First-principles data

crystal  symmetry  case  method  remark  result
SmTbY2N4  P2/m  -  DFT (r2SCAN)  4f levels left out  calculated Eg (direct) 0.39 eV
NaC4N3 (sodium tricyanomethanide)  P-1  -  DFT (r2SCAN)  -  carbon 2p occupation number per atom 2.5; occupied C 2p band centre relative to the VBM -5.52 eV; nitrogen 2p occupation number per atom 3.6; occupied N 2p band centre relative to the VBM -3.78 eV
CuI (copper(I) iodide)  P3m1  -  r²SCAN+rVV10  -  shortest Cu–I bond length 2.57 angstrom
Ti2PdIn  P4/mmm  -  DFT (r2SCAN)  -  width of the hyperbolic region 0.00 eV; ⟨ε2^inter⟩ (800–2500 nm) 32
PtSn2  P21/c  tin-119 Mössbauer spectra  DFT (r2SCAN)  -  ⟨δ⟩ relative to CaSnO3 or SnO2 2.17 mm/s
CaSeO4 (calcium selenate)  I41/amd  -  r²SCAN shifted to the HSE06 gap  -  direct absorption edge (α = 1 μm⁻¹) 6.45 eV; calculated absorption onset energy minus bandgap 0.62 eV; direct absorption edge (α = 10 μm⁻¹) 7.02 eV; α at 589 nm (direct transitions only) 0.00 per μm; limiting efficiency of a 0.5-micrometre-thick solar cell based on the direct absorption spectrum 0.0 %
V5Mo2Al2  P-1  -  DFT (r2SCAN)  -  inverse volume compressibility 158 GPa
BaCaGa4O8  P-31m  -  DFT (r2SCAN)  -  magnitude of the Ca quadrupole coupling constant 2.22 MHz; highest ν_NQR(Ca) 0.475 MHz; principal component of the electric field gradient at the gallium site 1.58 ×10²¹ V/m²; Ga quadrupolar asymmetry parameter ηQ 0.00; magnitude of the Ga quadrupole coupling constant 6.53 MHz; highest ν_NQR(Ga) 3.26 MHz
CsMn5Se8  C2/m  -  DFT (r2SCAN)  -  shortest Mn–Se bond length 2.52 angstrom; shortest Cs–Se bond length 3.65 angstrom
Sc4CoPd2Zn  R-3m  -  DFT (r2SCAN)  metallic, and in good metals electrons carry most of the heat  bulk/shear modulus ratio 2.49; longitudinal elastic wave velocity (vl) 5.13 km s⁻¹; shear wave velocity 2.62 km s⁻¹; Debye sound velocity vD 2.94 km s⁻¹; TD 336 K; minimum lattice thermal conductivity 0.85 W/m·K
IrPd2Al8  C2/m  -  DFT (r2SCAN)  -  real relative permittivity (n² − k²) at 633 nm -0.69; ε2 at 633 nm 23
Ca2Pd3O8  R-3m  -  DFT (r2SCAN)  -  mn* parallel to the (001) plane 1.9 m₀; electron effective mass along c 1.5 m₀
Zr5GeSb2  I4/mcm  -  DFT (r2SCAN)  -  calculated band gap 0.00 eV
NaCaF4  C2/m  -  r²SCAN shifted to the HSE06 gap  -  n∞ 1.74; ε_inf 3.04; refractive index n (λ = 589 nm) 2.03; double refraction at long wavelengths 0.897; birefringence at a wavelength of 589 nm 1.501; direct absorption edge (α = 1 μm⁻¹) 2.69 eV
Na2MnGa2O6  C2/m  -  r²SCAN+U  -  mh* (∥ b) 1.5 m₀; hole effective mass at 6° from [101] 3.6 m₀; hole effective mass at 12° from [10−1] 9.3 m₀
ScPd2Ga2Sn  P-3m1  -  DFT (r2SCAN)  -  shortest Pd–Ga bond length 2.59 angstrom; shortest Sc–Ga bond length 2.85 angstrom; shortest Pd–Sn bond length 2.99 angstrom
K2NaH2IO6·4H2O  P-1  -  r²SCAN+rVV10  -  CBM effective mass 0.86 m₀
LaPt4In  F-43m  -  DFT (r2SCAN)  -  intraband plasma frequency 3.22 eV; Fermi velocity vF (rms) 3.98 ×10⁵ m/s; bulk resistivity × electron mean free path 20.1 ×10⁻¹⁶ Ω m²
SrNbO3  Cmcm  -  DFT (r2SCAN)  -  magnitude of the Nb quadrupole coupling constant 41.2 MHz; highest ν_NQR(Nb) 6.46 MHz
Ba2AuP  R-3m  -  r²SCAN+rVV10 shifted to the HSE06 gap  -  calculated absorption onset energy minus bandgap 0.02 eV; direct absorption edge (α = 10 μm⁻¹) 1.79 eV; α at 589 nm (direct transitions only) 21 per μm; limiting efficiency of a 0.5-micrometre-thick solar cell based on the direct absorption spectrum 32.4 %
RbW3Cl9  P-3  -  r²SCAN+U shifted to the HSE06 gap  -  calculated absorption onset energy minus bandgap 0.14 eV; direct absorption edge (α = 10 μm⁻¹) 2.26 eV; α at 589 nm (direct transitions only) 4.3 per μm; limiting efficiency of a 0.5-micrometre-thick solar cell based on the direct absorption spectrum 26.0 %
HfAuGa  F-43m  -  r²SCAN shifted to the HSE06 gap  -  n∞ 4.19; ε_inf 17.6; refractive index n (λ = 589 nm) 5.19; direct absorption edge (α = 1 μm⁻¹) 1.31 eV; calculated absorption onset energy minus bandgap 0.49 eV; direct absorption edge (α = 10 μm⁻¹) 1.57 eV
HfTiSnC  P-6m2  -  DFT (r2SCAN)  -  formation energy from the elements -0.80 eV per atom
LaCuIn2  I4/mmm  -  DFT (r2SCAN)  -  volume per atom 23.8 Å³ per atom